formula & space group & case & functional & remark & result \\
\hline
aluminum trifluoride & - & Al recoil, α-AlF$_{3}$, CN = 6 (F), 176 atoms, 0 K, knock-on ~3° from [11$\bar{2}$0], 38° from the closest bond, miss distance 0.2 Å to the Al atom 4.8 Å in front, one MD run with 61.6 eV PKA energy & PBEsol on r2SCAN geometries & not checked against measurements & potential energy over the perfect crystal's (at the trajectory's highest frame) 39.05 eV \\
tungsten disulphide & - & W recoil, 2H, atom with 6 S neighbours, 150-atom supercell, 0 K, lattice constants from r2SCAN+rVV10, PKA direction ≈3° from [10$\bar{1}$0], 65° from the direction to a bonded neighbour, path passing 1.4 Å from the W atom 2.8 Å along it, one MD run with a 35.7 eV PKA & r2SCAN molecular dynamics & - & potential energy over the perfect crystal's (at 1055.81 fs) 17.42 eV \\
magnesia & Fm$\bar{3}$m & O recoil, E$_{PKA}$ = 42.8 eV, single run, coordination 6 Mg, 184-atom box, 0 K, recoil angle ≈3° to [211] and 33° to a PKA-to-neighbor bond vector, impact parameter b = 1.1 Å for Mg 1.8 Å ahead & r2SCAN molecular dynamics & - & potential energy over the perfect crystal's (at 28.1 fs) 24.20 eV; potential energy over the perfect crystal's (at 41.12 fs) 29.25 eV; potential energy over the perfect crystal's (at 62.35 fs) 33.30 eV; potential energy over the perfect crystal's (at 93.64 fs) 24.52 eV; potential energy over the perfect crystal's (at 139.12 fs) 21.65 eV; potential energy over the perfect crystal's (at 209.64 fs) 20.75 eV \\
gallium(III) antimonide & F$\bar{4}$3m & Sb recoil, E$_{PKA}$ = 13.1 eV, single run, coordination 4 Ga, 144-atom box, 0 K, recoil angle ≈3° to [100] and 52° to a PKA-to-neighbor bond vector, impact parameter b = 2.0 Å for Ga 4.7 Å ahead & RPBE on r2SCAN geometries & not checked against measurements & potential energy over the perfect crystal's (at the trajectory's highest frame) 9.52 eV \\
InGaZnO4 & - & recoiling O atom, layered, Ga/Zn-ordered structure, axes b < a < c, bonded to 1 Ga and 3 In, 182-atom cell at 0 K, kicked about 3° off [-100], 28° from pointing at a bonded neighbour, on a line that passes 1.1 Å from the In atom 2.0 Å ahead, one trajectory after a recoil of 22.6 eV & PBEsol on r2SCAN geometries & not checked against measurements; may be off, as a trajectory didn't conserve energy well; may depend on the k-points and the cell's size & potential energy over the perfect crystal's (at the trajectory's highest frame) 14.14 eV \\
indium(III) phosphide & F$\bar{4}$3m & P recoil, E$_{PKA}$ = 17.2 eV, single run, coordination 4 In, 144-atom box, 0 K, recoil angle ≈3° to [$\bar{1}$$\bar{1}$$\bar{1}$] and 3° to a PKA-to-neighbor bond vector, impact parameter b = 0.1 Å for In 2.5 Å ahead & r2SCAN molecular dynamics & may be off, as a trajectory didn't conserve energy well & potential energy over the perfect crystal's (at 39.32 fs) 2.90 eV; potential energy over the perfect crystal's (at 57.67 fs) 4.79 eV; potential energy over the perfect crystal's (at 87.47 fs) 11.58 eV; potential energy over the perfect crystal's (at 132.72 fs) 12.56 eV; potential energy over the perfect crystal's (at 195.33 fs) 13.61 eV; potential energy over the perfect crystal's (at 289.25 fs) 13.12 eV \\
tungsten(IV) selenide & - & W recoil, 2H stacking, CN = 6 (Se), 150-atom cell, 0 K, cell parameters from r2SCAN+rVV10, launched in the [1 -0.71 -0.29 -0.73] direction, 24° off the nearest bond, miss distance 1.0 Å from the Se atom 2.3 Å in front, one MD trajectory, 27.1 eV PKA & HSE06 on r2SCAN geometries & not checked against measurements & potential energy over the perfect crystal's (at the trajectory's highest frame) 22.12 eV \\
Sb2Te3 & - & recoiling Sb atom, tetradymite structure, bonded to 6 Te, 140-atom cell at 0 K, at r2SCAN+rVV10's lattice, kicked along [-0.38 -0.62 1 0.15], 31° from pointing at a bonded neighbour, on a line that passes 1.5 Å from the Te atom 2.6 Å ahead, one trajectory after a recoil of 7.57 eV & HSE06 on r2SCAN geometries & not checked against measurements & potential energy over the perfect crystal's (at the trajectory's highest frame) 5.25 eV \\